First-principles data

Li2AuSn [F-43m]; DFT (r2SCAN); compression modulus: 65 GPa